Within PBEsol, a (010)-oriented surface of HNiOCl (space group R3m) (d_slab = 9.7 Å) is found to have a distance between the film's outermost nuclei of 8.830 Å and a shortest distance between two atoms of 0.979 Å.